First-principles data

- Al2Y [Fd-3m, no. 227], no deviation from stoichiometry: PBEsol + transition-state theory with r2SCAN vibrations (remark: the same calculation in r2SCAN missed its lab check on diffusion in compounds; a lower path may exist) Arrhenius activation energy at 300 °C of the net-transport (not tracer) diffusivity of Al 2.47 eV, log10 of the net-transport (not tracer) diffusivity of Al in cm²/s at 100 °C -34.3, log10 of the net-transport (not tracer) diffusivity of Al in cm²/s at 300 °C -22.6, log10 of the net-transport (not tracer) diffusivity of Al in cm²/s at 400 °C -19.4
- Al2Ti [Cmmm, no. 65], Ti-rich by 0.2 at.%, lattice parameter a smaller than b: r2SCAN + transition-state theory with r2SCAN vibrations (remark: this method missed its lab check on diffusion in compounds; a lower path may exist) Arrhenius activation energy at 300 °C of the net-transport (not tracer) diffusivity of Al (along b) 3.13 eV, log10 of the net-transport (not tracer) diffusivity of Al in cm²/s at 100 °C (along b) -43.8, log10 of the net-transport (not tracer) diffusivity of Al in cm²/s at 300 °C (along b) -29.0, log10 of the net-transport (not tracer) diffusivity of Al in cm²/s at 400 °C (along b) -24.9, prefactor of the net-transport (not tracer) diffusivity of Al (along b) 0.03 cm²/s, activation volume of the net-transport (not tracer) diffusivity of Al (along b) 0.89 atomic volumes
- HfAl [Cmcm, no. 63], 0.2 at.% Al-rich: RPBE + transition-state theory with r2SCAN vibrations (remark: the same calculation in r2SCAN missed its lab check on diffusion in compounds; a lower path may exist) Arrhenius activation energy at 300 °C of the net-transport (not tracer) diffusivity of Al (along a) 2.70 eV, log10 of the net-transport (not tracer) diffusivity of Al in cm²/s at 100 °C (along a) -38.5, log10 of the net-transport (not tracer) diffusivity of Al in cm²/s at 300 °C (along a) -25.8, log10 of the net-transport (not tracer) diffusivity of Al in cm²/s at 400 °C (along a) -22.3